We ran r2SCAN+rVV10 on the strontium telluride SrTe3 (#123) and found that its real permittivity ε′ at 633 nm is -9.2 and its imaginary part of the dielectric constant at a wavelength of 633 nm is 1.3.
When Ag5TeS6 (#12) is calculated with r2SCAN, the real permittivity ε′ at 633 nm is 6.1 and the imaginary part of the dielectric constant at a wavelength of 633 nm is 11.
When HfTa5 (Cmmm) is calculated with r2SCAN, the real permittivity ε′ at 633 nm is -7.2 and the imaginary part of the dielectric constant at a wavelength of 633 nm is 7.0.
When the nickel gallium silicide Ni8GaSi2 (#12) is calculated with r2SCAN, the real permittivity ε′ at 633 nm is -7.5 and the imaginary part of the dielectric constant at a wavelength of 633 nm is 16.
When Fe6RhSi (P4/mmm) is calculated with r2SCAN, the real permittivity ε′ at 633 nm is -7.4 and the imaginary part of the dielectric constant at a wavelength of 633 nm is 24.
We ran r2SCAN on ordered ScRh2Ge0.5Si0.5 (#38) and found that its real permittivity ε′ at 633 nm is 5.9 and its imaginary part of the dielectric constant at a wavelength of 633 nm is 22.
When Ta2AlB6 (P6/mmm) is calculated with r2SCAN, the real permittivity ε′ at 633 nm is -0.28 and the imaginary part of the dielectric constant at a wavelength of 633 nm is 23.
We ran r2SCAN on the copper iridium telluride CuIr2Te4 (#227) and found that its real permittivity ε′ at 633 nm is 13 and its imaginary part of the dielectric constant at a wavelength of 633 nm is 13.
We ran r2SCAN on intermetallic YMg2Al6 (#191) and found that its real permittivity ε′ at 633 nm is -13 and its imaginary part of the dielectric constant at a wavelength of 633 nm is 35.
We ran r2SCAN on intermetallic Y2NiZn7 (#115) and found that its real permittivity ε′ at 633 nm is -10 and its imaginary part of the dielectric constant at a wavelength of 633 nm is 10.
When CaAg2Sn3 (Immm) is calculated with r2SCAN, the real permittivity ε′ at 633 nm is -16 and the imaginary part of the dielectric constant at a wavelength of 633 nm is 18.
When AuGe2SiP4 (#42) is calculated with r2SCAN, the real permittivity ε′ at 633 nm is 14 and the imaginary part of the dielectric constant at a wavelength of 633 nm is 9.5.
We ran r2SCAN on the calcium scandium rhodium antimonide Ca2ScRh4Sb3 (#115) and found that its real permittivity ε′ at 633 nm is 1.4 and its imaginary part of the dielectric constant at a wavelength of 633 nm is 12.
We ran r2SCAN on intermetallic Ca3Zn3Al8 (#71) and found that its real permittivity ε′ at 633 nm is -3.0 and its imaginary part of the dielectric constant at a wavelength of 633 nm is 32.
We ran r2SCAN on Ru6Ga5Ge (Cmmm) and found that its real permittivity ε′ at 633 nm is 2.9 and its imaginary part of the dielectric constant at a wavelength of 633 nm is 5.1.
We ran r2SCAN+rVV10 on the nickel indium tin telluride NiIn2SnTe (#123) and found that its real permittivity ε′ at 633 nm is 5.2 and its imaginary part of the dielectric constant at a wavelength of 633 nm is 39.
We ran r2SCAN+rVV10 on ordered Y3IrTe1.5Se0.5 (#12) and found that its real permittivity ε′ at 633 nm is 7.4 and its imaginary part of the dielectric constant at a wavelength of 633 nm is 4.9.
We ran r2SCAN+rVV10 on Ag2BiSbTe4 (#10) and found that its real permittivity ε′ at 633 nm is 14 and its imaginary part of the dielectric constant at a wavelength of 633 nm is 81.
We ran r2SCAN on intermetallic Rh2PtIn (#139) and found that its real permittivity ε′ at 633 nm is -9.0 and its imaginary part of the dielectric constant at a wavelength of 633 nm is 33.
When intermetallic NbPd6Zn (#123) is calculated with r2SCAN, the real permittivity ε′ at 633 nm is 9.0 and the imaginary part of the dielectric constant at a wavelength of 633 nm is 39.
We ran r2SCAN on intermetallic CaPt2Al5 (#71) and found that its real permittivity ε′ at 633 nm is -2.8 and its imaginary part of the dielectric constant at a wavelength of 633 nm is 19.
When the cerium cobalt germanide CeCo2Ge2 (#139) is calculated with r2SCAN, the real permittivity ε′ at 633 nm is 0.10 and the imaginary part of the dielectric constant at a wavelength of 633 nm is 14.
We ran r2SCAN on La8MgAl2 (Immm) and found that its real permittivity ε′ at 633 nm is -12 and its imaginary part of the dielectric constant at a wavelength of 633 nm is 25.
When intermetallic La6CoIr2Pd (#146) is calculated with r2SCAN, the real permittivity ε′ at 633 nm is 0.33 and the imaginary part of the dielectric constant at a wavelength of 633 nm is 17.